Simulation summary

Crystal; Symmetry; Case; Theory; Result
InGeS3; -; freestanding sheet; DFT-r2SCAN; electron affinity χ 4.5 eV
ordered Sc2Hf0.5Ti1.5Ir3; No. 8; -; PET-MAD-S 1.6 (machine-learned potential); "G_H 62.86 GPa; isotropic Young's modulus in the Voigt–Reuss–Hill (VRH) scheme 164.2 GPa; highest Γ-point phonon frequency of the simulation cell 303.4 cm⁻¹; mixing enthalpy with respect to R-3m Sc2Hf2Ir3 and R-3m Sc2Ti2Ir3 7.054 meV/atom; Poisson's ratio (Hill) 0.306; polycrystalline longitudinal sound velocity 4.530 km s⁻¹"
Sr2ScZrO6; P21/c; (010) surface, 8.7 Å film; DFT-r2SCAN; "mean nearest-neighbor separation 2.124 Å; film thickness (nucleus to nucleus) 7.740 Å; closest atom–atom distance 1.961 Å"
HfPdGe; No. 157; Bi substituting for Ge (next to 6 Hf and 3 Pd), 1 of 9 replaced; optPBE-vdW; DOS within ~0.4 eV of E_F 0.369 states/eV per atom